Calculated properties

Q: What does PBEsol give for a substitutional Si impurity at the Ga site in Al1 Ga1 O6 Zn3 (R3m) (1 out of 4)?
A: The lattice constant a is 3.144 Å, the lattice constant c is 41.56 Å, the mean distance from the doped site to its 5 nearest neighbours is 1.737 Å and the change in volume per atom is -0.822 %.

Q: What does PBE give for Zn5Se2Te3 (R3m)?
A: The lowest optical phonon at the zone centre (negative if imaginary) is 29.42 cm⁻¹.

Q: What does PBE give for a neutral vacancy on the Mn sublattice in Mn1 Ni1 O6 Ti2 (R3) (supercell of 40 atoms)?
A: The net spin moment of the cell is 5 μB and the largest spin moment on one atom is 3.601 μB.

Task: estimate the optB88-vdW result for a (100) film of Pt2Ni3 (about 8 Å thick ({211} on the underlying cubic axes), with Au for the outermost Pt).
Answer: net magnetic moment 0.5 μB per atom

Q: What does PBE give for a (10-10)-oriented surface of wurtzite MgTe (12.0 Å thick film)?
A: The calculated band gap is 2.4 eV.
In the lab, bulk MgTe (β, wurtzite, P63mc) shows a band gap of 3.49 eV (direct).

Task: estimate the r2SCAN result for B2 CoAl (Pm-3m).
Answer: density of states within about 0.4 eV of the Fermi level 0.377 states/eV per atom

Task: estimate the PET-OMAD-S+D3(BJ) (machine-learned potential) result for Si substituting for B in BAl3As4 (Amm2) (1 in 4).
Answer: substitution energy -1.1 eV

Q: What does PBE give for a substitutional C impurity at the N site in B1 N1 S2 Ti4 (P-3m1) (1 out of 4)?
A: The density of states within about 0.4 eV of the Fermi level is 0.311 states/eV per atom.